- ZnInGa, (001) film, about 12 Å thick (on the ordered crystal's own axes), with Al for the outermost Ga: PBEsol (remark: doubtful) N(E) within ~0.2 eV of E_F 0.367 states/eV per atom